Crystal, Space group, System, Method, Remark, Result
Y2IrCu3, R-3m, on the lattice of Y2IrNi3, r2SCAN+rVV10, -, density of states N(E) averaged over approximately EF ± 0.2 eV 0.574 states/eV per atom
SrAl2O4, P21, -, DFT (r2SCAN), -, optical transition energy (median) 11.79 eV
NiAs-type titanium monosulfide, -, -, DFT (r2SCAN), -, minimum optical phonon frequency ω_min at the Γ point (imaginary modes negative) 244.8 1/cm
Pt5NiZn4, P4/mmm, -, AM05, doubtful, electron spin polarization in an energy window around EF -38.58 %
Cd3Hg2S4Se, I-4m2, -, DFT-PBEsol, -, formation enthalpy -0.44 eV atom⁻¹
C14H24Ge2, C2/m, -, rVV10, -, volume per atom 9.8 Å3/atom
NaInGeS4, I-4, -, DFT-PBEsol, -, elastic modulus C33 23.90 GPa; ν_VRH 0.346; polycrystalline longitudinal elastic wave velocity vl 3.207 km/s; shear sound speed (polycrystalline) 1.557 km/s; Debye characteristic temperature from elastic data 175.4 K
n-decane (C10H22), -, at 2 GPa, CAM-B3LYP, -, calculated energy gap 11.40 eV
orthorhombic-I zirconia, Pbca, "(001)-plane biaxial strain: +1.6%, cell clamped out of plane", DFT-PBEsol, -, electron effective mass m* 1.34 mₑ
YAl2BN4, P2/m, -, DFT (r2SCAN), -, electron effective mass m* 0.44 mₑ
CeNi2In, Fm-3m, -, DFT (LDA), -, density of states N(E) averaged over approximately EF ± 0.2 eV 1.326 states/eV per atom; average vF 2.785 10⁵ m/s
Nb6MnMg, Pm-3, -, PET-OMat-S (machine-learned potential), -, volume per atom 17.5 Å3/atom